Conduction-band electrons in O5Sn2Zn (space group Cmcm, orthorhombic) was studied in HSE06 with spin–orbit coupling, where its Seebeck coefficient at 900 K (doping 1e+18 per cm³) equals -466 μV/K, its Seebeck coefficient at 900 K (doping 1e+19 per cm³) equals -271 μV/K and its Seebeck coefficient at 900 K (doping 1e+20 per cm³) equals -106 μV/K.

Holes in HfO7V2 (space group Pa-3, cubic) was studied in r2SCAN with spin–orbit coupling (remark: The holes are so heavy that they may hop rather than move in bands, which the calculation assumes), where its Seebeck coefficient at 900 K (doping 1e+18 per cm³) equals 838 μV/K, its Seebeck coefficient at 900 K (doping 1e+19 per cm³) equals 640 μV/K, its Seebeck coefficient at 900 K (doping 1e+20 per cm³) equals 441 μV/K and its Seebeck coefficient at 900 K (doping 1e+21 per cm³) equals 241 μV/K.

Conduction-band electrons in C-type Lu2O7Si2 was studied in r2SCAN with spin–orbit coupling, where its Seebeck coefficient at 900 K (doping 1e+18 per cm³) equals -544 μV/K, its Seebeck coefficient at 900 K (doping 1e+19 per cm³) equals -348 μV/K and its Seebeck coefficient at 900 K (doping 1e+20 per cm³) equals -164 μV/K.

Within r2SCAN with spin–orbit coupling, holes in C2H6Ag2N12 (space group C2/c, monoclinic) (remark: The undoped crystal's own electrons and holes change the coefficient by 10 μV/K or more up to 10¹⁸ per cm³ at 600 K and up to 10¹⁹ at 900 K, and the second set's often at heavier doping and lower temperature too. Those values hang on the gap, and on giving electrons and holes the same relaxation time. r2SCAN usually makes a gap too narrow. HSE06 gives these bands a gap of 1.70 eV) is found to have a Seebeck coefficient at 900 K (doping 1e+18 per cm³) of 437 μV/K, a Seebeck coefficient at 900 K (doping 1e+19 per cm³) of 445 μV/K, a Seebeck coefficient at 900 K (doping 1e+20 per cm³) of 303 μV/K and a Seebeck coefficient at 900 K (doping 1e+21 per cm³) of 129 μV/K.

Within r2SCAN with spin–orbit coupling, holes in hydrohalite (NaCl·2H2O) (remark: The holes are so heavy that they may hop rather than move in bands, which the calculation assumes) is found to have a Seebeck coefficient at 900 K (doping 1e+18 per cm³) of 886 μV/K, a Seebeck coefficient at 900 K (doping 1e+19 per cm³) of 687 μV/K, a Seebeck coefficient at 900 K (doping 1e+20 per cm³) of 489 μV/K and a Seebeck coefficient at 900 K (doping 1e+21 per cm³) of 291 μV/K.

Within HSE06 with spin–orbit coupling, holes in PtS4Sn (space group P2/m, monoclinic) is found to have a Seebeck coefficient at 900 K (doping 1e+18 per cm³) of 690 μV/K, a Seebeck coefficient at 900 K (doping 1e+19 per cm³) of 492 μV/K, a Seebeck coefficient at 900 K (doping 1e+20 per cm³) of 297 μV/K and a Seebeck coefficient at 900 K (doping 1e+21 per cm³) of 132 μV/K.

Within HSE06 with spin–orbit coupling, conduction-band electrons in BaGaGeNSr (space group P2_1/m, monoclinic) is found to have a Seebeck coefficient at 900 K (doping 1e+18 per cm³) of 102 μV/K, a Seebeck coefficient at 900 K (doping 1e+19 per cm³) of -33 μV/K, a Seebeck coefficient at 900 K (doping 1e+20 per cm³) of -221 μV/K and a Seebeck coefficient at 900 K (doping 1e+21 per cm³) of -79 μV/K.

Holes in AgF6MgRh (space group P-31c, trigonal) was studied in r2SCAN with spin–orbit coupling (remark: The holes are so heavy that they may hop rather than move in bands, which the calculation assumes), where its Seebeck coefficient at 900 K (doping 1e+18 per cm³) equals 873 μV/K, its Seebeck coefficient at 900 K (doping 1e+19 per cm³) equals 674 μV/K, its Seebeck coefficient at 900 K (doping 1e+20 per cm³) equals 476 μV/K and its Seebeck coefficient at 900 K (doping 1e+21 per cm³) equals 278 μV/K.